Calculated properties

Crystal	System	Theory	Remark	Total spin magnetization in charge state +2 [μ_B]	d(Si–Si), shortest across the vacancy in the +2 charge state [angstrom]
O vacancy near the HfO₂/SiO₂/Si₀.₇₅Ge₀.₂₅(001) interface (Si₀.₇₅Ge₀.₂₅ strained to Si)	1.3 Å from the upper (001) face of Si₀.₇₅Ge₀.₂₅, interface 1, into amorphous SiO₂, 2 Si bonded	HSE06	one site in one model	0.00	4.90